First-principles data

amorphous InGaZnO4 (cooled at 270 K/ps), O atom (neighbours Zn at 2.09 Å (which has 4 O), In at 2.11 Å (5 O), In at 2.19 Å (6 O), In at 2.22 Å (5 O); 2.65 Å from the defect) at an O vacancy (charge 0; the missing O was bonded to 2 In and 1 Ga; nearest metals Ga at 1.7 Å, In at 2.0 Å, In at 2.5 Å, Zn at 2.9 Å and In at 3.0 Å) / HSE06 ΔSCF on r²SCAN geometries (remark: not checked against measurements; a learned potential made the glass) / core-level O 1s binding-energy shift (relative to its element's mean in the defect-free film): 0.16 eV
baddeleyite (ZrO2), H interstitial defect complexed with the O vacancy, charge +1, on the O site with 3 Zr at 2.05 to 2.16 Å, atom: O with 4 Zr at 2.14 to 2.33 Å, 2.4 Å from the defect / PBEsol ΔSCF on r²SCAN geometries (remark: such values missed their lab check; the H fills the vacancy) / core-level O 1s binding-energy shift (relative to the same site in the perfect crystal): 0.38 eV / core-level O 1s binding-energy shift (relative to the mean over O's sites in the perfect crystal): 0.60 eV
amorphous In-Zn oxide (In:Zn = 1:2), O atom (neighbours Zn at 1.97 Å (which has 4 O), Zn at 1.98 Å (4 O), Zn at 2.00 Å (4 O), Zn at 2.02 Å (4 O)), defect-free, quenched sample 1 / LAK ΔSCF on r²SCAN geometries (remark: not checked against measurements; a learned potential made the glass) / core-level O 1s binding-energy shift (relative to its element's mean in the defect-free film): 0.48 eV
non-crystalline HfO2 carrying 6.7 OH per nm² of surface, O atom (bonded to H and C, and to Hf of the surface) of intact adsorbed CF3COOH, areal coverage of 0.84 per square nanometer / r²SCAN ΔSCF on r²SCAN+rVV10 geometries (remark: not checked against measurements; one small patch, and a learned potential made the glass; at best metastable, as a reacted form is lower; a bond of the surface opens) / core-level O 1s binding-energy shift (relative to O bonded to H and C in gaseous CF3COOH): -3.75 eV / initial-state part of the O 1s shift (relative to O bonded to H and C in gaseous CF3COOH): -1.70 eV / final-state (screening) part of the O 1s shift (relative to O bonded to H and C in gaseous CF3COOH): -2.05 eV
amorphous SiO2 capped with amorphous Y2O3, O atom (bonded to 1 Si at 1.65 Å and 3 Y at 2.22 to 2.62 Å; 1.0 Å into the amorphous Y2O3 from the interface) in a stack / HSE06 ΔSCF (remark: atoms' shifts narrowly missed their lab check; one small model of the interface) / core-level O 1s binding-energy shift (relative to the mean line inside the amorphous Y2O3): 1.50 eV
β-Ga2O3 (space group C2/m), O self-interstitial complexed with the O self-interstitial, charge -2, atom: O with 4 Ga at 1.92 to 2.19 Å and 1 O at 2.25 Å, 2.3 Å from the defect / r²SCAN ΔSCF (remark: such values missed their lab check) / core-level O 1s binding-energy shift (relative to the same site in the perfect crystal): -1.25 eV / core-level O 1s binding-energy shift (relative to the mean over O's sites in the perfect crystal): -1.15 eV / initial-state part of the O 1s shift (relative to the same site in the perfect crystal): -1.21 eV / final-state (screening) part of the O 1s shift (relative to the same site in the perfect crystal): -0.04 eV
α-cristobalite SiO2(101) slab with single (Q3) silanols at a coverage of 4.9 nm⁻², O atom (in C5H14InO; bonded to H, C and In; accepting an H bond from O, donating an H bond to O) of reacted InMe2(OiPr) (turned into C5H14InO (with H from the slab, on O)), areal coverage of 0.61 per square nanometer / HSE06 ΔSCF on r²SCAN+rVV10 geometries (remark: not checked against measurements; other products may be lower) / core-level O 1s binding-energy shift (relative to O bonded to C and In in gaseous InMe2(OiPr)): 3.22 eV
a-Ga-Zn-O (cation ratio Ga:Zn = 1:2), O atom (neighbours Ga at 1.81 Å (which has 4 O), Zn at 1.93 Å (4 O), Zn at 1.95 Å (4 O); 3.37 Å from the defect) at an O vacancy holding one H (charge -1; as H on metal; the missing O was bonded to 2 Ga and 1 Zn; nearest metals Zn at 1.6 Å, Ga at 1.8 Å, Zn at 3.0 Å, Ga at 3.2 Å and Zn at 3.3 Å) / HSE06 ΔSCF on r²SCAN geometries (remark: not checked against measurements; a learned potential made the glass; metals trap two of the electrons, and in HSE06 such forms are almost never as stable as charge +1; without the cell's charged background, about 0.2 eV higher per unit of positive charge) / core-level O 1s binding-energy shift (relative to its element's mean in the defect-free film): 0.19 eV
amorphous mixed oxide of indium, gallium and zinc in the atomic proportions 3:1:2, O atom (neighbours Ga at 1.90 Å (which has 4 O), Zn at 1.96 Å (3 O), Zn at 2.08 Å (4 O), In at 2.26 Å (5 O); 2.98 Å from the defect) at an O vacancy (charge +2; the missing O was bonded to 1 In and 2 Zn; nearest metals Zn at 2.2 Å, In at 2.6 Å, Zn at 2.9 Å, Zn at 3.2 Å and In at 3.2 Å) / r²SCAN ΔSCF (remark: not checked against measurements; a learned potential made the glass; without the cell's charged background, about 0.2 eV higher per unit of positive charge) / core-level O 1s binding-energy shift (relative to its element's mean in the defect-free film): 1.21 eV
clean Co(0001) surface, O atom (in C5MoO5; bonded to C, and to Co of the surface; one of 2 alike) of reacted Mo(CO)6 (split into C5MoO5 (on Co) and CO (on Co)), areal coverage of 1.19 per square nanometer / r²SCAN ΔSCF on r²SCAN+rVV10 geometries (remark: not checked against measurements; other products may be lower) / core-level O 1s binding-energy shift (relative to O bonded to C in gaseous hexacarbonylmolybdenum, after adding the adsorbate-free surface's work function): -3.68 eV / initial-state part of the O 1s shift (relative to O bonded to C in gaseous hexacarbonylmolybdenum, after adding the adsorbate-free surface's work function): -0.62 eV / final-state (screening) part of the O 1s shift (relative to O bonded to C in gaseous hexacarbonylmolybdenum, after adding the adsorbate-free surface's work function): -3.06 eV
bixbyite In2O3 (space group Ia-3), N on O's site next to W on In's site, charge +2, on the In site with 6 O at 2.13 to 2.23 Å, atom: O with 1 W at 1.91 Å and 3 In at 2.29 to 2.42 Å, 1.9 Å from the defect / r²SCAN ΔSCF (remark: such values missed their lab check) / core-level O 1s binding-energy shift (relative to the perfect crystal): 1.44 eV / initial-state part of the O 1s shift (relative to the perfect crystal): 1.56 eV / final-state (screening) part of the O 1s shift (relative to the perfect crystal): -0.12 eV
amorphous Al2O3/monolayer WSe2 stack, O atom (bonded to 2 Al at 1.71 to 1.75 Å with an angle of 133°; 6.0 Å into the amorphous Al2O3 from the interface) in a stack / PBEsol ΔSCF on HSE06+D3(BJ) geometries (remark: atoms' shifts narrowly missed their lab check; one small model of the interface) / core-level O 1s binding-energy shift (relative to the mean line inside the amorphous Al2O3): -1.43 eV / initial-state part of the O 1s shift (relative to the mean line inside the amorphous Al2O3): -1.19 eV / final-state (screening) part of the O 1s shift (relative to the mean line inside the amorphous Al2O3): -0.24 eV
amorphous mixed oxide of indium, gallium and zinc in the atomic proportions 3:1:1, O atom (neighbours Zn at 2.18 Å (which has 5 O), In at 2.18 Å (5 O), In at 2.19 Å (6 O), In at 2.41 Å (5 O); 3.36 Å from the defect) at an O vacancy holding one H (charge -1; as H on metal; the missing O was bonded to 3 In and 1 Ga; nearest metals Ga at 1.4 Å, In at 2.0 Å, In at 2.5 Å, In at 3.6 Å and Ga at 3.9 Å) / HSE06 ΔSCF on r²SCAN geometries (remark: not checked against measurements; a learned potential made the glass; metals trap two of the electrons, and in HSE06 such forms are almost never as stable as charge +1; without the cell's charged background, about 0.2 eV higher per unit of positive charge) / core-level O 1s binding-energy shift (relative to its element's mean in the defect-free film): -0.35 eV
amorphous Al2O3 capped with amorphous HfO2, O atom (bonded to 1 Al at 1.74 Å and 2 Hf at 2.07 to 2.12 Å; 2.3 Å from the defect's centre; 0.5 Å into the amorphous Al2O3 from the interface) at an O vacancy (charge 0; 1.9 Å into the amorphous Al2O3 from the interface) in a stack / PBEsol ΔSCF on HSE06 geometries (remark: atoms' shifts narrowly missed their lab check; one small model of the interface; the band offset between the layers probably has the wrong sign) / core-level O 1s binding-energy shift (relative to the mean line inside the amorphous HfO2 without the defect): 0.56 eV / initial-state part of the O 1s shift (relative to the mean line inside the amorphous HfO2 without the defect): 0.14 eV / final-state (screening) part of the O 1s shift (relative to the mean line inside the amorphous HfO2 without the defect): 0.42 eV
bixbyite-In2O3(001)/a-Al2O3 heterostructure, O atom (bonded to 2 Al at 1.80 to 1.93 Å and 1 In at 2.20 Å; 0.2 Å into the amorphous Al2O3 from the interface) in a stack / PBEsol ΔSCF on HSE06 geometries (remark: atoms' shifts narrowly missed their lab check; one small model of the interface; includes this model's interface dipole) / core-level O 1s binding-energy shift (relative to the mean line inside the bixbyite In2O3): 0.15 eV / initial-state part of the O 1s shift (relative to the mean line inside the bixbyite In2O3): -0.57 eV / final-state (screening) part of the O 1s shift (relative to the mean line inside the bixbyite In2O3): 0.72 eV
SiO2 on Si(001) (model 2), O atom (bonded to 2 Si at 1.62 to 1.64 Å with an angle of 138°; 2.7 Å from the defect's centre; 0.5 Å into the Si from the interface) at interstitial H (charge +1; 2.5 Å into the Si from the interface) in a stack / PBEsol ΔSCF on HSE06 geometries (remark: atoms' shifts narrowly missed their lab check; one small model of the interface) / core-level O 1s binding-energy shift (relative to the same atom without the defect): 0.56 eV / initial-state part of the O 1s shift (relative to the same atom without the defect): 0.63 eV / final-state (screening) part of the O 1s shift (relative to the same atom without the defect): -0.07 eV